Computed values

monoclinic gallium sesquioxide, complex formed by Be at the Ga position and C at the O position (Be<sub>Ga</sub>–C<sub>O</sub>), charge +3, on the Ga site with 6 O at 1.94 to 2.07 Å and the O site with 4 Ga at 1.87 to 2.07 Å, atom: Be with 4 O at 1.56 to 1.82 Å and 2 Ga at 2.53 Å, part of the defect by HSE06 ΔSCF on r2SCAN geometries (remark: such values missed their lab check, which had only other elements) → Be 1s binding energy minus that of beryllium substituting for gallium in charge state -1 2.18 eV